First-principles data

According to rev-vdW-DF2, the reaction Ru(tmm)* + O* → Ru(CH2C(CH)CH2)* + OH* on Ru(0001) (tmm: trimethylenemethane) has a C–H distance in the transition state, breaking bond of 1.52 angstrom, a transition-state H–O distance for the bond being formed of 1.27 angstrom, a ν‡ (magnitude of the imaginary frequency, fixed slab) of 1550 cm⁻¹, a net charge on the adsorbate at the saddle point (Bader partitioning) of -1.10 e and a zero-point vibrational energy correction to the forward reaction barrier of -0.08 eV.
At the rev-vdW-DF2 level, *(CH3)3CN → *CH3C(CH2)(CH3)N + *H over Mo(111) shows a C–H distance in the transition state, breaking bond of 1.54 angstrom, a ν‡ (magnitude of the imaginary frequency, fixed slab) of 835 cm⁻¹, a net charge on the adsorbate at the saddle point (Bader partitioning) of -1.35 e and a zero-point vibrational energy correction to the forward reaction barrier of -0.18 eV.
According to rev-vdW-DF2, the reaction Rh(MeCp)(chd)* + O* → Rh(cyclo[CH2CHCHCHCHCH])(MeCp)* + OH* on Rh(211) (chd: 1,3-cyclohexadiene) has a C–H distance in the transition state, breaking bond of 1.37 angstrom, a transition-state H–O distance for the bond being formed of 1.23 angstrom, a ν‡ (magnitude of the imaginary frequency, fixed slab) of 1409 cm⁻¹, a net charge on the adsorbate at the saddle point (Bader partitioning) of -0.44 e and a zero-point vibrational energy correction to the forward reaction barrier of -0.10 eV.
At the rev-vdW-DF2 level, the reaction CH3N(C)CH2CNCH2* → CH3N(C)CH2CNCH* + H* on Ni(111) shows a C–H distance in the transition state, breaking bond of 1.65 angstrom, a ν‡ (magnitude of the imaginary frequency, fixed slab) of 831 cm⁻¹, a net charge on the adsorbate at the saddle point (Bader partitioning) of -0.84 e and a zero-point vibrational energy correction to the forward reaction barrier of -0.16 eV.
According to rev-vdW-DF2, the dissociation of adsorbed CH3CHCH2 into adsorbed CH2CHCH2 and H on O-precovered Ir(211) (3.7 O atoms per nm²) (1.09 nm² cell) (remark: the barrier may be too high, as the path starts above the reactants' lowest state) has a C–H distance in the transition state, breaking bond of 1.50 angstrom, a ν‡ (magnitude of the imaginary frequency, fixed slab) of 666 cm⁻¹, a net charge on the adsorbate at the saddle point (Bader partitioning) of 0.10 e and a zero-point vibrational energy correction to the forward reaction barrier of -0.12 eV.
According to rev-vdW-DF2, bond scission in adsorbed CH4 yielding CH3* + H* on the Si/Ti-terminated (131) plane of the C54 polymorph of TiSi2 (Miller indices for a < b < c) has a C–H distance in the transition state, breaking bond of 1.75 angstrom, a ν‡ (magnitude of the imaginary frequency, fixed slab) of 535 cm⁻¹, a net charge on the adsorbate at the saddle point (Bader partitioning) of -0.68 e and a zero-point vibrational energy correction to the forward reaction barrier of -0.19 eV.
At the rev-vdW-DF2 level, CHCHCHCHCHCH2CHC(a) → CHCHCHCHCHCHCHC(a) + H(a) on the Al-terminated (001) face of θ-CuAl2 shows a C–H distance in the transition state, breaking bond of 1.57 angstrom, a ν‡ (magnitude of the imaginary frequency, fixed slab) of 935 cm⁻¹, a net charge on the adsorbate at the saddle point (Bader partitioning) of -3.93 e and a zero-point vibrational energy correction to the forward reaction barrier of -0.17 eV.